rev-vdW-DF2 predicts that the cleavage of adsorbed HCHO into adsorbed CH2 and one O adatom on the Si-terminated (021) face of TiSi2 in the C49 structure (lattice constants ordered a < c < b) has a dTS(C-O), breaking bond of 1.72 Å, an imaginary frequency of the transition state (magnitude, rigid slab) of 493 cm-1, a net adsorbate charge at the transition state from Bader analysis of -1.57 e and a change in forward activation energy on including zero-point energy of -0.08 eV.